Calculated properties

Task: estimate the r²SCAN's bands fitted to HSE06's (with spin-orbit coupling) result for aluminum monosulfide (AlS) [P6_3/mmc, hexagonal].
Answer: band gap of the bands used, in HSE06 with spin-orbit coupling 2.10 eV

Task: estimate the r2SCAN result for the Hg2ZnS3 (100) surface [Cmc2_1, orthorhombic].
Answer: surface energy 0.23 J/m2

Q: What does r²SCAN+rVV10 give for SrSn3S4 [P4/mmm, tetragonal]?
A: The density is 4.74 g/cm³, the cohesive energy is 4.02 eV/atom and the states at Fermi level is 0.003 per eV per atom.

Q: What does HSEsol give for Hg3CdTe4 [P-43m]?
A: The energy of formation is -0.33 eV/atom.

Q: What does r2SCAN give for Ca4CdIn3 [I4/mmm, tetragonal]?
A: The density is 4.55 g/cm³, the energy above competing phases is 3 meV/atom, the cohesive energy is 2.61 eV/atom and the states at Fermi level is 0.50 per eV per atom.

Task: estimate the Boltzmann equation in r²SCAN result for Cu2SiS3 [Cmc21].
Answer: share of the lattice thermal conductivity that is tunnelling between modes at 300 K by the Boltzmann equation in r2SCAN 2.05 %, ratio of the best direction's lattice thermal conductivity to the worst's at 300 K by the Boltzmann equation in r2SCAN 1.09, lattice thermal conductivity in its worst direction at 300 K by the Boltzmann equation in r2SCAN 5.39 W/(m K), mean width of the phonons, as a share of their frequency, at 300 K by the Boltzmann equation in r2SCAN 3.06 % and mean lattice thermal conductivity at 300 K by the Boltzmann equation in r2SCAN 5.65 W/(m K)
In experiments on it, the thermal conductivity is 2.3 W/(m K) (high-temperature form, 300 K).

Task: estimate the r2SCAN result for the LaHo3S6 (100) surface [P2_1/m, monoclinic].
Answer: surface energy 0.84 J/m2

Task: estimate the r²SCAN+U with independent particles and r²SCAN+U's gap result for cupromolybdite (Cu3Mo2O9).
Answer: spread of the onset of absorption between polarisations 0.08 eV, electronic permittivity by independent particles 4.77 and absorption coefficient at 589 nm 0.00 per μm